When Ba2BrLiO6 (Fm-3m, #225) is calculated with diffusion Monte Carlo on cohesion (with LDA's fixed nodes, against r²SCAN), the cohesive energy correction ΔE_coh from diffusion quantum Monte Carlo is -0.15 eV per atom.
We ran r²SCAN+rVV10 on AgC2Sb (Cc, #9) and found that its crystal density is 6.25 g/cc, its signed distance to the hull of all other phases (positive above) is 61 meV atom⁻¹, its energy of cohesion is 5.28 eV per atom and its total DOS at the Fermi energy is 0.19 per eV per atom.
We ran an optimally tuned hybrid (PBE-based, with a spin-orbit correction) on K2SnTe3 (Cmce, #64) and found that its theoretical lowest direct band gap minus fundamental band gap from the optimally tuned hybrid is 0.00 eV.
When MnRu2Al3 (P-3m1) (double counting: fixed, bands: r2scan, kelvin: 600) is calculated with r²SCAN+DMFT at 600 K with a fixed double counting, the proportion of states on the magnetic ions at the poorer edge of the DMFT band gap, defined as 0 if the gap is absent or set by a broad band is 0.00 %.
When Cr2N3W (P6_3/mmc, #194) is calculated with r²SCAN, the crystal density is 9.71 g/cc, the signed distance to the hull of all other phases (positive above) is 43 meV atom⁻¹, the energy of cohesion is 5.58 eV per atom and the total DOS at the Fermi energy is 0.34 per eV per atom.
When Te3ZnZr (P2_1/m, #11) is calculated with r²SCAN+rVV10, the crystal density is 6.04 g/cc, the signed distance to the hull of all other phases (positive above) is 32 meV atom⁻¹, the energy of cohesion is 3.85 eV per atom and the total DOS at the Fermi energy is 0.09 per eV per atom.
We ran r²SCAN+rVV10 on KMgP (P4/nmm, #129) and found that its modulus of rigidity (G) is 22 GPa and its Young's modulus is 56 GPa.
We ran r²SCAN+rVV10 on Cr2S5Sn2 (P-3m1, #164) and found that its crystal density is 4.70 g/cc, its signed distance to the hull of all other phases (positive above) is 193 meV atom⁻¹, its energy of cohesion is 3.94 eV per atom and its total DOS at the Fermi energy is 0.34 per eV per atom.
We ran r²SCAN on NiSbV (Pnma, #62) and found that its largest atom-resolved magnetic moment is 2.29 Bohr magnetons, its saturation magnetization is 0.00 T, its magnitude of the spin polarization at the Fermi level is 0.00 % and its magnetic energy difference ΔE = E_other − EFM (lowest-energy other order) is -105 meV per magnetic atom.
When Ca3Sn (Pm-3m, #221) is calculated with r²SCAN, the ΔEf is -0.52 eV per atom.
When AuCuSe5Ta2 (P2/m, #10) is calculated with r²SCAN+rVV10, the magnetization M is 0.00 μB per atom.
We ran r²SCAN on N21Sc8Ti10 (Cm, #8) and found that its modulus of rigidity (G) is 145 GPa and its Young's modulus is 347 GPa.
When Fe2Mo3O8 (P6_3mc, #186) is calculated with r²SCAN+U, the ΔEf is -1.78 eV per atom.
We ran r²SCAN on cubic OSZr and found that its bulk elastic modulus is 143 GPa.
When Nb2O6Se (Immm, #71) is calculated with r²SCAN+rVV10, the theoretical VBM–CBM gap is 0.65 eV.
When the MoN2Zr (10-12) surface (P6_3/mmc, #194) is calculated with r²SCAN, the γ_surf is 1.50 J m⁻².
We ran HSE on HfV4O6 (Pnma) and found that its largest atom-resolved magnetic moment is 2.12 Bohr magnetons, its saturation magnetization is 0.00 T and its magnetic energy difference ΔE = E_other − EFM (lowest-energy other order) is -368 meV per magnetic atom.
We ran r²SCAN on Al2IrO5 (C2/m, #12) and found that its mean atomic volume is 11.2 Å^3/atom.
When InSbSi2 (I-42d, #122) is calculated with r²SCAN+rVV10, the magnetization M is 0.00 μB per atom.
When FePZr (P-62m, #189) is calculated with r²SCAN, the magnetization M is 0.00 μB per atom.
When GaHfN (P3m1, #156) is calculated with r²SCAN, the ΔEf is -1.04 eV per atom.
We ran r²SCAN+U on Cd3CuO14Os4 (C2, #5) and found that its modulus of rigidity (G) is 91 GPa and its Young's modulus is 236 GPa.
We ran r²SCAN on Mn3Pd (P6_3/mmc, #194) and found that its crystal density is 7.70 g/cc, its signed distance to the hull of all other phases (positive above) is 22 meV atom⁻¹, its energy of cohesion is 3.70 eV per atom and its total DOS at the Fermi energy is 0.53 per eV per atom.
When SrSc2O2 (P1) (no spin) is calculated with r²SCAN, the crystal density is 3.26 g/cc, the energy of cohesion is 5.58 eV per atom and the total DOS at the Fermi energy is 0.504 per eV per atom.
We ran HSE on Bi6FeNb3O18 (P1, #1) and found that its ΔEf is -1.83 eV per atom.
We ran r²SCAN on Co3V5Y (P3m1, #156) (remark: the magnetic order is undecided) and found that its largest atom-resolved magnetic moment is 1.46 Bohr magnetons, its saturation magnetization is 0.06 T and its magnitude of the spin polarization at the Fermi level is 21 %.
We ran r²SCAN on CuMoRh2 (I4/mmm, #139) and found that its crystal density is 11.15 g/cc, its signed distance to the hull of all other phases (positive above) is 54 meV atom⁻¹, its energy of cohesion is 5.24 eV per atom and its total DOS at the Fermi energy is 0.51 per eV per atom.
We ran r²SCAN on NbCrCo2 (Fm-3m) and found that its mean atomic volume is 13.2 Å^3/atom.
We ran AFQMC on cohesion (against r²SCAN) on N3PSi (Cc, #9) and found that its ΔE_coh (AFQMC − DFT) is 0.05 eV per atom.
When H6SrTi2 (Cm, #8) is calculated with r²SCAN, the largest atom-resolved magnetic moment is 0.39 Bohr magnetons, the saturation magnetization is 0.00 T, the magnitude of the spin polarization at the Fermi level is 0.00 % and the magnetic energy difference ΔE = E_other − EFM (lowest-energy other order) is -13 meV per magnetic atom.
When BiScSe3 (R-3, #148) is calculated with r²SCAN+rVV10, the magnetization M is 0.00 μB per atom.
We ran GGA-PBEsol on As3FePdSe (P2_1, #4) and found that its magnetization M is 0.00 μB per atom.